CsOsF6 [R-3m], uniaxially strained by +0.5% along [1-100] by TPSS → maximum local spin moment 1.408 μB
Cr2Cu2SbS6 [C2/m], parallel spin alignment by WC → maximum local spin moment 2.774 μB
Ca2CuF8 [C2/m] by LC-ωPBE → maximum local spin moment 0.533 μB
Na3Mn2BiO6 [C2] by DFT-PBEsol → maximum local spin moment 3.467 μB
GdRh5Ga [R-3] by PBE+U → maximum local spin moment 6.900 μB
VBBiO [P4/nmm] by DFT-HSE06 → maximum local spin moment 1.922 μB
Mn4Hg2SeTe5 [Cm], on the lattice of Cd4Hg2SeTe5 by DFT-r2SCAN → maximum local spin moment 4.515 μB
AuCu3-type PuAl3, (001)-plane biaxial strain: +3% by rVV10 (remark: doubtful: the result may have an error that comes from the set-up or the analysis) → maximum local spin moment 4.905 μB